At the EAM (force field) level, Ni2PtPd (space group Pmmm) shows a V/N of 12.8 Å3/atom.

At the SevenNet-l3i5 (machine-learned potential) level, FePtCdPb (space group P4mm) shows a V/N of 18.3 Å3/atom.